With PBE+D3(BJ), we obtain for Pt2S2SeTe in Pm a mean Pt-site bond distance (CN = 6) of 2.541 angstrom.
Calculations on W$_2$PtS$_4$Se$_2$ in Cm with PBE+D3(BJ) yield a mean Pt-site bond distance (CN = 6) of 2.429 angstrom.